First-principles data

With PET-MAD-S 1.6 (machine-learned potential), we obtain for Zn2Pt19Ag15 (#1) (two solute atoms near each other) a pair interaction energy (negative = attractive) of -0.102 eV. Calculations on the (10-10) surface of Hf2CrB6 (P6/mmm) (18.4 Å film) with PBEsol yield a mean NN distance of 1.958 Å, a height difference between the highest and lowest nuclei in the film of 16.98 Å and a min. internuclear distance of 1.639 Å. With r2SCAN-L, we obtain for Be substituting for Fe in L12 Ni3Fe (Pm-3m) (1 in 8) a density of electronic states g(E) within roughly 0.4 eV on either side of the Fermi level of 0.727 states/eV per atom, an electron spin polarization in an energy window around E_F of -57.89 %, a M_tot per cell of 35.05 μ_B and a max. atomic spin moment m_s of 2.917 μ_B. With r2SCAN+rVV10, we obtain for the RbCrSe2 (11-20) surface (#166) (film 7.6 angstroms in thickness) a surface formation energy of 0.6 J m-2. With r2SCAN, we obtain for a lead-on-aluminum substitution (next to 3 As and 1 P) in Ga5Al3P6As2 (#8) (1/6 substitution) an a-axis lattice constant of 13.00 Å, a cell length b of 3.925 Å, a c-axis lattice parameter of 13.67 Å, an average distance from the dopant site to its 4 nearest neighbors of 2.719 Å and a relative change in mean atomic volume of 2.552 %. Calculations on the (10-11) surface of Au3Al2 (R-3m) (10.5 Å film) with OFR2 yield a work function of 4.5 eV. With SevenNet-0 (machine-learned potential), we obtain for the neutral nitrogen self-interstitial in ScIn6GaN8 (#12) (32-atom simulation cell, with respect to the elemental phases) a defect formation enthalpy ΔH_f of 1.2 eV. With vdW-DF-cx, we obtain for the neutral selenium vacancy (site 7 of 10) in Zr2TiSn2Se10 (#156) (45-atom simulation cell, with respect to the elemental phases) (remark: doubtful: it includes the strain energy of another functional's geometry) a defect formation enthalpy ΔH_f of 1.3 eV. Calculations on neutral hydrogen at an interstitial site in Ag3Zn4Al4 (#2) (simulation box of 33 atoms) with r2SCAN yield a density of electronic states g(E) within roughly 0.4 eV on either side of the Fermi level of 0.275 states/eV per atom. With PBEsol, we obtain for LiRuF6 (#149) a max. atomic spin moment m_s of 2.059 μ_B. Calculations on the neutral scandium vacancy in ScMnAlS4 (#74) (28-atom simulation cell, with respect to the elemental phases) with r2SCAN yield a defect formation enthalpy ΔH_f of 7.3 eV. Calculations on a cadmium-on-silver substitution in Ba4AgIn (#123) (1/4 substitution) with r2SCAN yield a density of electronic states g(E) within roughly 0.4 eV on either side of the Fermi level of 0.971 states/eV per atom. With MN15-L, we obtain for SnGeS2Se2 (#16) an orientationally averaged effective hole mass (harmonic average) of 3.382 m_0. Calculations on the Na5Cl4Br (110) surface (#12) (film 7.6 angstroms in thickness) with HSE06 yield a computed smallest direct gap of 5.516 eV. With HSE06, we obtain for a magnesium-on-silver substitution (6-fold site) in LaAg5 (#191) (1/30 substitution) a density of electronic states g(E) within roughly 0.4 eV on either side of the Fermi level of 0.502 states/eV per atom. With HSE06, we obtain for a bismuth-on-titanium substitution in perovskite LaTiO3 (#62) (1/8 substitution) a density of electronic states g(E) within roughly 0.4 eV on either side of the Fermi level of 0.275 states/eV per atom. Calculations on the neutral zinc vacancy (site 1 of 2) in Cu2Zn3 (#43) (simulation box of 30 atoms) with HISS (remark: doubtful) yield a density of electronic states g(E) within roughly 0.4 eV on either side of the Fermi level of 0.158 states/eV per atom. Calculations on a titanium-on-magnesium substitution in MgAl2O4 spinel (1/8 substitution) with HSE06 yield a substitution energy of 1.9 eV. Calculations on the MgCd2Se3 (11-20) surface (#164) (film 7.9 angstroms in thickness) with r2SCAN yield a VBM depth below vacuum of 5.3 eV. With HSE06, we obtain for a thin (010)-oriented layer of WPt3Ni (thickness ≈ 14 Å, indices referred to the ordered cell, Ir substituted for the outermost Pt) a density of electronic states g(E) within roughly 0.2 eV on either side of the Fermi level of 0.548 states/eV per atom. Calculations on the neutral tantalum vacancy in HfTaPd6 (#194) (simulation box of 48 atoms) with HSE06 yield a density of electronic states g(E) within roughly 0.4 eV on either side of the Fermi level of 0.183 states/eV per atom. With r2SCAN+rVV10, we obtain for a zirconium-on-hafnium substitution in HfNiAl5 (#123) (1/4 substitution) a substitution energy of -0.4 eV. With r2SCAN+D3(BJ), we obtain for a neutral sulfur-on-antimony antisite defect (site 2 of 2) in Bi2Sb2STe5 (#8) (simulation box of 30 atoms) (remark: doubtful: the moment doesn't fit the electron count, so bands are partly filled on this k-mesh) a M_tot per cell of 0.780 μ_B and a max. atomic spin moment m_s of 0.120 μ_B. With optPBE-vdW, we obtain for a lithium-on-aluminum substitution (next to 1 C and 3 N) in Al8C3N4 (#166) (1/24 substitution) a density of electronic states g(E) within roughly 0.4 eV on either side of the Fermi level of 0.145 states/eV per atom. Calculations on a bismuth-on-ruthenium substitution (site 1 of 2) in Ba4Ru3O10 (#64) (1/6 substitution) with PBEsol yield a density of electronic states g(E) within roughly 0.4 eV on either side of the Fermi level of 0.502 states/eV per atom, an electron spin polarization in an energy window around E_F of -5.03 %, a M_tot per cell of 4.921 μ_B and a max. atomic spin moment m_s of 0.983 μ_B. With r2SCAN+D3(BJ), we obtain for KNaRu2O6 (C2/c) (remark: not the ground state) a max. atomic spin moment m_s of 0.482 μ_B. Calculations on a free-standing 2D crystal of HfSSe (#11) (thickness of 2 layers) with HSE06+D3(BJ) yield a computed bandgap energy of 1.5 eV. Calculations on a free-standing 2D crystal of YHBrI (#164) (1-layer) with MS0 yield an average electron effective mass of 2.56 m_0. Calculations on the neutral tin vacancy (next to 4 S and 2 Se) in a sheet of SnSSe (24-atom simulation cell, with respect to the elemental phases) with r2SCAN yield a defect formation enthalpy ΔH_f of 4.5 eV. Calculations on a (10-10) film of Sr2NiCu (about 7 Å thick (on the ordered crystal's own axes), with Ag for the outermost Cu) with LDA yield a work function of 3.1 eV. With PBEsol, we obtain for a sulfur-on-selenium substitution (site 6 of 6) in Mg3Cd5Se8 (#6) (1/16 substitution) a computed maximum gap around the Fermi energy of 1.184 eV and a computed occupied-unoccupied gap of 1.184 eV. Calculations on a neutral silicon-on-germanium antisite defect (site 3 of 6) in SnSi7Ge8 (#25) (32-atom simulation cell, with respect to the elemental phases) with PBEsol yield a defect formation enthalpy ΔH_f of 0.0 eV.